First-principles data

At the r2SCAN with HSE06 band edges level, La on Li's site in Li5La5Si4N12 (P-4b2) (site 8i at 0.12 0.29 0.14) (remark: further charges may be stable) shows a number of unpaired electrons in the +2 charge state of 0.00 and a number of unpaired electrons in the +1 charge state of 1.
According to DFT-HSE06, the Al_Zn–Va_Zn center in zincblende ZnS (remark: the host may rearrange around Al_Zn–v_Zn(+1); shallow levels aren't counted) has a highest charge state in which the defect is stable of 1 e.
According to r2SCAN+rVV10, a (110) slab of MgBeSn2As4 (magnesium beryllium tin arsenide) (I-4) (terminated by As over MgSn, from the bulk band edges) has a VBM depth below vacuum of 5.00 eV.
At the r2SCAN with HSE06 band edges level, the Mg_Ga defect in MgGa2SiAs4 (I-42m) shows a (0/-) defect level above the top of the valence band of 0.04 eV and a (0/-) defect level below the bottom of the conduction band of 1.51 eV.